Calculations on B on C's site next to interstitial F in 4H-SiC (P63mc) (4H polytype, charge -1, spin 1/2, on the quasi-cubic site of C, about Cs symmetry, nucleus: Si with 3 C at 1.87 to 1.90 Å and 1 B at 1.91 Å, 1.91 Å from the atom with the most spin) with DD-PBE0 on HSE06 geometries (remark: this charge is never the stable one; the isotropic part lacks core polarization) yield an isotropic hyperfine constant a(²⁹Si) of -17.4 MHz and an anisotropic HF interaction constant b for ²⁹Si (defined by A∥ = a + 2b) of -7.72 MHz.
With PBEsol on HSE06 geometries, we obtain for Ge substituting for Si paired with Ge substituting for Si in beta-trisilicon tetranitride (charge -1, spin 1/2, about C1 symmetry, nucleus: Si with 4 N at 1.70 to 1.75 Å, 3.15 Å from the atom with the most spin) (remark: this charge is never the stable one; the isotropic part lacks core polarization) an isotropic hyperfine constant a(²⁹Si) of -24.2 MHz and an anisotropic HF interaction constant b for ²⁹Si (defined by A∥ = a + 2b) of -0.92 MHz.
With r2SCAN on HSE06 geometries, we obtain for a native O interstitial paired with S substituting for O in quartz (silicon(IV) oxide) (P3_221, #154) (charge +1, spin 1/2, about C1 symmetry, nucleus: Si with 4 O at 1.58 to 1.69 Å, 2.82 Å from the atom with the most spin) (remark: the isotropic part lacks core polarization) an isotropic hyperfine constant a(²⁹Si) of 5.17 MHz and an anisotropic HF interaction constant b for ²⁹Si (defined by A∥ = a + 2b) of -0.92 MHz.
Calculations on Ni on Si's site in zinc-blende SiGe (F-43m) (an ordered alloy, charge -1, spin 1/2, about Cs symmetry, nucleus: Si with 4 Ge at 2.40 to 2.43 Å, 3.96 Å from the atom with the most spin, mean of 2 alike) with HSE06 hybrid DFT (remark: not the lowest state that a search found; not HSE06's ground state; the isotropic part lacks core polarization) yield an isotropic hyperfine constant a(²⁹Si) of 6.93 MHz and an anisotropic HF interaction constant b for ²⁹Si (defined by A∥ = a + 2b) of 1.73 MHz.
Calculations on Cu at an interstitial site in elemental silicon (Si) (charge 0, spin 1/2, about Td symmetry, nucleus: Si with 4 Si at 2.36 Å, 4.69 Å from the atom with the most spin, mean of 4 alike) with r2SCAN on HSE06 geometries (remark: probably depends on the cell's size; the isotropic part lacks core polarization) yield an isotropic hyperfine constant a(²⁹Si) of -24.9 MHz and an anisotropic HF interaction constant b for ²⁹Si (defined by A∥ = a + 2b) of -0.41 MHz.
Calculations on P substituting for Si paired with F substituting for O in hafnon (hafnium(IV) silicate) (charge +1, spin 1/2, about Cs symmetry, nucleus: Si with 4 O at 1.62 to 1.65 Å, 2.71 Å from the atom with the most spin) with DD-PBE0 on HSE06 geometries (remark: this charge is never the stable one; the isotropic part lacks core polarization) yield an isotropic hyperfine constant a(²⁹Si) of 17.3 MHz and an anisotropic HF interaction constant b for ²⁹Si (defined by A∥ = a + 2b) of -1.02 MHz.